First-principles data

| Formula | Space group | Case | Functional | Remark | Result |
|---|---|---|---|---|---|
| aluminium | Fm-3m, no. 225 | cleavage along a (111) plane doped with Ag at Al sites, silver sheet concentration 3.63/nm², equivalent to 1 in every 4 primitive planar cells, neutral supercell, split at an interlayer distance of 2.30 Å | r2SCAN meta-GGA | not checked against measurements | relaxed cleavage energy (sum over both faces) 1.706 J m⁻² |
| tungsten silicide | I4/mmm, no. 139 | cleavage fracture on (101) planes, C11b-type structure, split across a 0.98 Å interlayer gap, exposing silicon on each face | r2SCAN meta-GGA | not checked against measurements | relaxed work of separation W_sep in the 1×1 surface cell (both surfaces combined) 4.55 J m⁻²; ideal work of separation W_sep to create two unrelaxed surfaces 4.85 J m⁻²; σ_max of the rigid traction–separation curve 41.6 GPa; displacement jump at peak traction 0.55 Å; unrelaxed cleavage energy per broken bond 0.59 eV |
| carbon | Fd-3m, no. 227 | cleavage fracture on (110) planes, cleaved between atomic layers spaced 1.26 Å apart | PBEsol on rescaled r2SCAN geometries | not checked against measurements; may be of another magnetic state | relaxed work of separation W_sep in the 1×1 surface cell (both surfaces combined) 11.18 J m⁻²; ideal work of separation W_sep to create two unrelaxed surfaces 14.27 J m⁻²; rigid-block cohesive strength estimated at the separation of maximum traction in r2SCAN 129.3 GPa |
| titanium(IV) carbide | Fm-3m, no. 225 | cleavage fracture on (311) planes, cut between atomic planes 0.65 Å apart, with C outermost on one side and Ti on the other, reconstructed in a cell of 5.30 × 6.12 Å at 107° | RPBE on rescaled r2SCAN geometries | not checked against measurements; may depend on the slab's thickness | relaxed W_sep (two-surface total, lowest-energy r2SCAN geometry found) 4.44 J m⁻² |
| cobalt disilicide | Fm-3m, no. 225 | cleavage fracture on (110) planes, C1 (fluorite) structure, split between adjacent atomic planes spaced 1.88 Å, Co and Si in the top layer of each half | r2SCAN+rVV10 on r2SCAN geometries | not checked against measurements | relaxed work of separation W_sep in the 1×1 surface cell (both surfaces combined) 4.38 J m⁻²; ideal work of separation W_sep to create two unrelaxed surfaces 4.45 J m⁻²; rigid-block cohesive strength estimated at the separation of maximum traction in r2SCAN 32.4 GPa |
| Cu | Fm-3m | cleavage through a sheet of In on Cu sites in the (111) plane, 4.52 In per nm² or 1 per 4 primitive cells of the plane, neutral cell, cut between atomic planes 2.06 Å apart | PBEsol on rescaled r2SCAN geometries | not checked against measurements | relaxed cleavage energy (sum over both faces) 2.36 J m⁻² |
| cobalt metal | P63/mmc, no. 194 | cleavage along a (0001) plane doped with Y at Co sites, yttrium sheet concentration 4.78/nm², equivalent to 1 in every 4 primitive planar cells, neutral supercell, split at an interlayer distance of 1.98 Å | GGA-PBEsol | not checked against measurements | relaxed cleavage energy (sum over both faces) 2.67 J m⁻² |
| MgF2 | P42/mnm | cleavage on the (101) plane, rutile-type structure, cut between atomic planes 1.00 Å apart, with F outermost on both sides | r2SCAN+rVV10 on r2SCAN geometries | not checked against measurements | relaxed work of separation W_sep in the 1×1 surface cell (both surfaces combined) 2.07 J m⁻²; ideal work of separation W_sep to create two unrelaxed surfaces 2.39 J m⁻²; rigid-block cohesive strength estimated at the separation of maximum traction in r2SCAN 18.8 GPa |